Calculated properties

Crystal, Symmetry, System, Theory, Electron affinity [eV]
Sr2BiI, -, "(11-20) slab, ~10 Å thick, indexed on the ordered crystal's axes, outermost Bi replaced by Sb", HSE03, 2.53
TlF, "Pmmn, orthorhombic", "(010) facet, 17.8 Å slab", MS1, 2.27
TlHClBr, "Cm, monoclinic", "(010) facet, 7.5 Å slab", HLE17, 3.08
HgZn3Te4, "Cm, monoclinic", "(010) facet, 8.7 Å slab", PBEsol+D3(BJ), 3.59
GaAl4N5, "I-4, tetragonal", "(100) facet, 7.0 Å slab", GGA-PBEsol, 5.29
Y2Sc2AlN5, C2/m, "(100) surface, 18.8 Å film", HSE06, 2.56
Mg2CdHgSe4, Cm, "(010) surface, 6.4 Å film", HISS+SOC, 3.61
Cs2Cd2SPo2, C2/m, "(010) surface, 11.8 Å film", r²SCAN, 2.87